Simulation summary

## Zn5S4Se in I-4m2, tetragonal, biaxially strained by -1.2% in the (001) plane
HSEsol results
calculated band gap: 2.9 eV

## Mo2N in R-3m, +0.75% uniaxial strain along [0001]
LDA results
calculated band gap: 0.0 eV
observed: unstrained Mo2N (phase not stated): band gap 0 eV (a metal, no gap)